r²SCAN run on CuRh2Ti (P4/mmm) finished: formation energy = -0.58 eV per atom
DFT-LDA run on ordered Hf3Te0.5Se1.5 (Amm2) (remark: doubtful: it includes the strain energy of another functional's geometry) finished: formation energy = -0.89 eV per atom
TM run on AlPd2La (R-3m) finished: formation energy = -0.78 eV per atom
AM05 run on SnAg2MgSe4 (I-42m) finished: formation energy = -0.46 eV per atom
PET-OMat-S (machine-learned potential) run on Er2CuAu (Fm-3m) finished: formation energy = -0.58 eV per atom
PET-OMat-S (machine-learned potential) run on NbTi2N3 (Immm) finished: formation energy = -1.50 eV per atom
GGA-PBEsol run on Al3BAs4 (Amm2) finished: formation energy = -0.18 eV per atom
DFT-LDA run on B2Al2NAs3 (C2) (remark: doubtful: it includes the strain energy of another functional's geometry) finished: formation energy = -0.28 eV per atom
LAK run on Cs2TeO4 (I4/mmm) (remark: doubtful: it includes the strain energy of another functional's geometry) finished: formation energy = -1.53 eV per atom
MS-PBEl run on ZnNiCa (Imma) (remark: doubtful: it includes the strain energy of another functional's geometry) finished: formation energy = -0.14 eV per atom
MACE-MPA-0 (machine-learned potential) run on Al2PtRh (Cmmm) finished: formation energy = -1.01 eV per atom
r²SCAN run on AgCuCo4Ti6 (I4/mmm) finished: formation energy = -0.24 eV per atom
GGA-PBEsol run on Fe5V (Cmmm) finished: formation energy = -0.04 eV per atom
r²SCAN run on TaNSe (C2/m) finished: formation energy = -0.85 eV per atom
MS2 run on GaPt2Zn (I4/mmm) (remark: doubtful: it includes the strain energy of another functional's geometry) finished: formation energy = -0.60 eV per atom
GGA-PBEsol run on In4PdNi (P4/mmm) finished: formation energy = -0.28 eV per atom
r²SCAN run on BaSrPCl (P3m1) finished: formation energy = -1.87 eV per atom
GGA-PBEsol run on Sn3Ge3Se4Te2 (Cm) finished: formation energy = -0.28 eV per atom
LAK run on Mg2PAt (I-42d) (remark: doubtful: it includes the strain energy of another functional's geometry) finished: formation energy = -0.81 eV per atom
r2SCAN+SOC run on Mg5Y (P6/mmm) finished: formation energy = -0.01 eV per atom
HSE run on AlAgS2 (P3m1) (remark: doubtful: it includes the strain energy of another functional's geometry) finished: formation energy = -0.81 eV per atom
LAK run on scheelite-type BaWO4 (I41/a), started as I41/a (remark: doubtful: it includes the strain energy of another functional's geometry) finished: formation energy = -2.98 eV per atom; vs experiment: formation enthalpy = -407.7 kcal/mol (298 K)
rSCAN run on RuScLa (P4/nmm) finished: formation energy = -0.40 eV per atom
r²SCAN run on ordered LiMgSb0.5P0.5 (P4mm) finished: formation energy = -0.65 eV per atom
DFT-LDA run on CuTi3 (Pm-3n) finished: formation energy = -0.10 eV per atom
r²SCAN run on TaTl2KSe4 (I-42m) finished: formation energy = -0.92 eV per atom
r²SCAN run on RuV2 (P4/mmm) finished: formation energy = -0.33 eV per atom
GGA-PBEsol run on LaYSbSe (P2/m) finished: formation energy = -1.56 eV per atom
PET-MAD-S 1.6 (machine-learned potential) run on AlAgSTe (I212121) finished: formation energy = -0.66 eV per atom
MACE-MPA-0 (machine-learned potential) run on Cd4SSeTe2 (P3m1) finished: formation energy = -0.53 eV per atom
SevenNet-l3i5 (machine-learned potential) run on V2HfC2 (Immm) finished: formation energy = -0.68 eV per atom
HSE run on MoY2O6 (I-42m) finished: formation energy = -2.98 eV per atom